crystal	case	theory	remark	result
CH2C(C)C(C)CH2 adsorbed on Ru(0001)	-	RPBE//rev-vdW-DF2	the same calculation in rev-vdW-DF2 missed its lab check	formation energy (against CH4(g) and H2(g)) 7.51 eV
Mo(110) with adsorbed CH₃CH₂CHC	-	RPBE//rev-vdW-DF2	the same calculation in rev-vdW-DF2 missed its lab check; some starts fell apart, so it may be short-lived	formation energy (against CH4(g) and H2(g)) 3.61 eV
oxygen interstitial (O_i) in low-density amorphous InGaZnO₄, density 5.53 g/cc	at a site where it rests at charge 0 as a peroxide ion, with O bonded to Zn at 2.06 Å, Ga at 2.23 Å, In at 2.43 Å, and O bonded to Zn at 2.03 Å, In at 2.19 Å, Fermi level at the conduction band minimum, against ½O2	DD-PBE0	a learned potential made the glass; not checked against measurements, and a related check on crystals missed; a single hole may be bound too weakly; one site in one model	formation energy (charge -1) -0.57 eV
NH2NH adsorbed on Ir(111) precovered with 7.8 F per nm²	1.03 nm² cell	RPBE//rev-vdW-DF2	the same calculation in rev-vdW-DF2 missed its lab check on clean surfaces	formation energy (against NH3(g) and H2(g)) 0.27 eV; change in adsorption energy from the clean surface (positive if weaker) -1.14 eV
Rh(211) with adsorbed CH₃CHCHCH₂	-	RPBE//rev-vdW-DF2	the same calculation in rev-vdW-DF2 missed its lab check	formation energy (against CH4(g) and H2(g)) 3.12 eV
CCC on the Si-terminated (111) surface of CoSi₂	-	r2SCAN+rVV10//rev-vdW-DF2	the same calculation in rev-vdW-DF2 missed its lab check; the surface itself rearranges	formation energy (against CH4(g) and H2(g)) 6.97 eV